DFT results

r2SCAN on r2SCAN+rVV10 geometries gives a surface Hf atom (bonded to 6 O, and to O of the adsorbate; 1.8 Å below the adsorbate-free surface's top heavy atom; one of 2 alike) beside reacted 2,2,6,6-tetramethyl-3,5-heptanedione (enol) (split into C11H19O2 (on Hf) and H (on O)) on hydroxylated monoclinic HfO₂ (1̄11) facet with 2.3 terminal OH and 2.3 μ-OH groups per nm² (θ = 0.57 nm⁻²) (remark: other products may be lower) a Hf Bader charge (ground state) of 2.68 e and a Bader charge of Hf with the core hole (hole charge included) of 2.83 e.